When interstitial O at the Σ11 (113)[1-10] symmetric tilt grain boundary in fluorite CoSi2 (0.94 nm² per solute atom) is calculated with r²SCAN (remark: not checked against measurements), the E_seg at the most stable site, relative to a bulk CoSi2 interstitial site (negative = bound) is -1.16 eV.